First-principles data

With r²SCAN+rVV10//rev-vdW-DF2, we obtain for the reaction Al(CH3CH(CH2)CH3)2(EtCp)* → Al(CH3CH(CH2)CH3)(EtCp)* + CH3CH(CH2)CH3* on Al/Co-terminated CoAl(110) (remark: this method puts whole depositions too far uphill; the program warned about an electronic state; the slab's lower magnetic state isn't used) a reaction energy (each species adsorbed separately) of -0.67 eV.
Calculations on the aqueous equilibrium C6H6O3 ⇌ C6H5O3⁻ + H⁺ (ligand, in any protonation state: maltolate) with LC-ωPBE-D3(BJ)/SMD//B3LYP-D4 with no outer waters and a literature proton hydration energy (remark: the same calculation in ωB97M-V/SMD missed its lab check; the method's mean absolute error on like measurements is 3.8 log units) yield a pKa at 25 °C of 16.2.
With r²SCAN+rVV10, we obtain for Si(nPr)(OMe)3 adsorbed on bare Co(0001) (molecular adsorption, coverage 0.68 nm⁻²) a shortest bond from adsorbate O to surface Co of 2.16 Å, a largest change in Si-O bond length on adsorption of 0.034 Å and a largest change in C-O bond length on adsorption of 0.027 Å.
Calculations on a t-HfO₂ (112) slab in vacuum (P42/nmc, 8 cation layers) ((a, b, c) = (3.6, 3.6, 5.2) Å for indexing, bare slab in a (1 × 2) simulation cell) with r²SCAN+rVV10 (remark: not checked against measurements; it may have no barrier to the lower form; only metastable; the k-mesh can miss a band edge) yield an ionisation energy (mean of both faces) of 6.34 eV, an electron affinity (mean of both faces) of 2.22 eV and a calculated band gap (counting any surface states) of 4.12 eV.